First-principles data

| compound | symmetry | case | theory | remark | result |
|---|---|---|---|---|---|
| IGZO (InGaZnO4) | P2/m | tin-vacancy pair (SnIn–VGa), Ga and Zn ordered in rows, charge -1, spin 1/2, on the In site with 6 O at a mean 2.19 Å, about C1 symmetry | DD-PBE0 on HSE06 geometries | - | total spin population on the Ga atoms -0.01 electrons; total spin population on the In atoms 0.00 electrons; total spin population on the O atoms 0.99 electrons; total spin population on the Sn atoms 0.00 electrons; total spin population on the Zn atoms 0.01 electrons |
| wurtzite gallium nitride | P63mc | hydrogen-nitrogen pair (H_i–N_i), charge +1, spin 1/2, about C1 symmetry | PBEsol on HSE06 geometries | - | total spin population on the Ga atoms 0.07 electrons; total spin population on the H atoms 0.01 electrons; total spin population on the N atoms 0.92 electrons |
| beta-gallium oxide | - | nitrogen-vacancy pair (NO–VGa), charge -1, spin 1/2, on the Ga site with 4 O at a mean 1.84 Å and the O site with 3 Ga at a mean 1.87 Å, about C1 symmetry | DFT-HSE06 | this charge is never the stable one | total spin population on the Ga atoms 0.02 electrons; total spin population on the N atoms 0.67 electrons; total spin population on the O atoms 0.31 electrons |